| Crystal | Space group | Theory | Elastic tensor component C44 [GPa] | νH | Polycrystalline P-wave velocity [km s⁻¹] | Transverse wave speed cT in a polycrystalline solid [km s⁻¹] | Debye temperature from elastic constants [K] |
|---|---|---|---|---|---|---|---|
| CoCa4Se5 | R-3m | MACE-MPA-0 (machine-learned potential) | 38.73 | 0.220 | 4.635 | 2.776 | 315.8 |